First-principles data

Within PET-OMat-S+D3(BJ) (machine-learned potential), RbAgTe in P63/mmc (remark: without LO-TO splitting) is found to have a highest optical phonon frequency at Γ of 140 cm-1.